DFT results

compound & system & functional & remark & O 1s XPS binding energy shift (initial-state approximation) referenced to the mean of all O sites in the defect-free film [eV] & initial-state chemical shift of the O 1s XPS binding energy from the same atom's defect-free value [eV] \\
\hline
amorphous Ga2O3 (a-Ga2O3) & O atom (bonded to 3 Ga; 3.09 Å from the defect) at interstitial H (charge +1; as a hydroxyl; nearest metals Ga at 2.5 Å, Ga at 2.6 Å, Ga at 2.6 Å, Ga at 3.2 Å and Ga at 3.3 Å) & r²SCAN & not checked against measurements; a learned potential made the glass; without the cell's charged background, about 0.2 eV higher per unit of positive charge; with the core hole its sign may differ & -0.02 & 0.08 \\